Q: What does HSE give for Si on Zr's site next to Si on Zr's site in monoclinic ZrO2 in P21/c (charge +1, spin 1/2, about C1 symmetry, nucleus: Zr with 7 O at 2.05 to 2.26 Å, 2.21 Å from the atom with the most spin)?
A: The quadrupole coupling eQVzz/h of ⁹¹Zr is -42.7 MHz, the field-gradient asymmetry η is 0.21, the net spin on the atom (in its Voronoi cell) is -0.013 electrons, the net s spin on the atom (in its PAW sphere) is -0.002 electrons, the net p spin on the atom (in its PAW sphere) is -0.001 electrons and the net d spin on the atom (in its PAW sphere) is -0.008 electrons.